Simulation summary

Crystal, Symmetry, Theory, Remark, Spin-summed Fermi surface area [Å⁻²], vF (Fermi-surface average) [×10⁵ m/s], "g(EF), electronic density of states per atom at the Fermi level [states/(eV atom)]"
Au2Ca, Imma, TASK, not checked against measurements, 18.8, 9.88, 0.276